Simulation summary

Compound  System  Method  Remark  Result
W/W via interface, bcc (001) on both sides, with 14.9 O atoms/nm² at the interface  bottom-to-top order, close-packed directions parallel  RPBE  the same calculation in r2SCAN missed its lab check; an idealized interface  separation energy per unit area at the weakest plane 1.57 J m⁻²
the Σ55 (756)[11-2] symmetric tilt grain boundary in bcc Nb  -  PBEsol  not checked against measurements; the work of separation may be too high  work of separation of the interface 4.00 J m⁻²